Computed values

single Ru adatom on a single pseudomorphic layer of Ir on Rh(111); RPBE (remark: the same calculation in r2SCAN+rVV10 missed its lab check on metal adatoms; functionals disagree on its spin; the added element's arrangement is assumed); ΔE_ads from the free atom (negative = exothermic) -4.436 eV
amorphous In-Zn oxide (In:Zn = 2:1), O vacancy (charge +1; the missing O was bonded to 3 In; nearest metals In at 2.0 Å, In at 2.1 Å, In at 2.9 Å, In at 3.2 Å and In at 3.7 Å); HSE06 (remark: not checked against measurements; a learned potential made the glass; it may ionize in a larger cell); Eq − ½(E_(q−1) + E_(q+1)) (> 0: charge state q never stable) 0.29 eV
beta-silicon nitride (P63/m), B interstitial, direction-averaged, q = +1, n_def = 1e20 cm⁻³, carrier-phonon scattering not included; PBEsol (partly with r²SCAN force constants) + T-matrix and Boltzmann transport (remark: the same calculation in r2SCAN missed its lab check on dopants that give free carriers; the defect's scattering is probably a little low; this method makes the pure crystal's conductivity far too high); lattice thermal conductivity κL at 300 K for a boundary mean free path of 20 nm 17.4 W/m-K; lattice thermal conductivity κL at 300 K for a boundary mean free path of 100 nm 33.9 W/m-K; lattice thermal conductivity κL at 300 K for a boundary mean free path of 1000 nm 58.0 W/m-K
bare Pnma-NiSi(010) (shortest cell edge along b), Si atom (bonded to 3 C and Cl) of intact adsorbed SiMe3Cl, at a coverage of 0.89/nm²; RPBE ΔSCF on r²SCAN+rVV10 geometries (remark: not checked against measurements; the thin slab distorts; the surface is metastable, as it has a lower form; at best metastable, as a reacted form is lower; the hole is probably overscreened in this small cell); binding-energy shift ΔEB of the Si 2p3/2 level from that of Si bound to 3 C and Cl in gaseous (CH3)3SiCl after addition of the adsorbate-free surface's work function φ -0.76 eV